Simulation summary

With r2SCAN, we obtain for a free-standing 0.64 nm thick (110) film of HfN (space group Fm-3m) (4 atomic layers, 300 K, current along [1-10]) (remark: not checked against measurements; magnetic here, unlike the bulk, perhaps spuriously; functionals differ widely on its moments) a ballistic conductance per unit width of 6.18 G₀/nm, a conductance per unit cross-section in the ballistic limit of 0.752 ×10¹⁵ S/m², an area-normalized ballistic conductance relative to bulk of 0.651, a CRTA conductivity divided by the bulk value at identical τ of 0.372 and a percentage of ballistic conductance carried by majority-spin electrons of 61 %.